First-principles data

Calculations on the (100) surface of LaGa2Al4 (space group Cmmm, orthorhombic) (film thickness 8.5 Å) with TM yield a near-Fermi-level density of states (DOS, window half-width ≈ 0.2 eV) of 0.492 states/eV per atom.
Calculations on the (110) surface of CrB-type YGe (space group Cmcm) (11.8 Å film) with DFT-HSE06 yield a near-Fermi-level density of states (DOS, window half-width ≈ 0.2 eV) of 0.544 states/eV per atom.
With DFT-HSE06, we obtain for Al at the Hg position (site 3 of 4) in ordered Mg0.2Hg0.8Te (space group Cm, monoclinic) (1 out of 12) (remark: doubtful: it includes the strain energy of another functional's geometry) a substitution energy E_sub of 0.04 eV.
Calculations on PtSbSe (space group P3m1) with PET-OMat-S (machine-learned potential) yield an atomic volume of 22.3 Å3/atom.
Calculations on Si6CGe5 (space group Pm, monoclinic) with DFT (LDA) yield a near-Fermi-level density of states (DOS, window half-width ≈ 0.4 eV) of 0.076 states/eV per atom.
With DFT-r2SCAN, we obtain for CoPt2Al4 (space group P2/m, monoclinic) an average bond length from Pt to its 11 closest atoms of 2.688 Å and an average bond length from Co to its 11 closest atoms of 2.602 Å.
With DFT-PBEsol, we obtain for the (100) surface of Y4CS3 (space group I4/mmm, tetragonal) (film thickness 13.4 Å) a γ_surf of 0.74 J/m².
Calculations on the (110) surface of GdCu (space group Pm-3m, cubic) (film thickness 14.6 Å) with DFT-r2SCAN yield a γ_surf of 1.02 J/m².
With SCAN+rVV10, we obtain for Ta at the Ca position in Ca2Zn7Al (space group P-4m2, tetragonal) (1 out of 8) (remark: doubtful: it includes the strain energy of another functional's geometry) a substitution energy E_sub of 2.68 eV.
Calculations on the neutral W vacancy (next to 2 Nb and 6 W) in NbW5Mo2 (space group C2/m, monoclinic) (24-atom simulation cell) with DFT-PBEsol yield a near-Fermi-level density of states (DOS, window half-width ≈ 0.4 eV) of 0.604 states/eV per atom.
With HSE12, we obtain for ordered MoSe0.5Te1.5 (space group C2/m, monoclinic) a theoretical VBM–CBM gap of 1.26 eV.
With DFT-HSE06, we obtain for Y2RhAl8 (space group P4/mmm) a near-Fermi-level density of states (DOS, window half-width ≈ 0.4 eV) of 0.244 states/eV per atom.